{"compound": "reaction Ru(acac)2(CO)2* + O* → Ru(acac)(CO)2* + CH3C(O)2CHC(CH3)O* on Ru(10-11)", "system": "acac: acetylacetonate", "method": "optB88-vdW//rev-vdW-DF2", "remark": "this method puts whole depositions too far uphill", "energy change of the surface reaction, each species adsorbed on its own [eV]": -0.30}
{"compound": "the reaction SiBr2CH3* → SiBrCH3* + Br* on Mo/Si-terminated tetragonal MoSi2(110)", "method": "RPBE//rev-vdW-DF2", "remark": "not checked against measurements", "energy change of the surface reaction, each species adsorbed on its own [eV]": 0.06}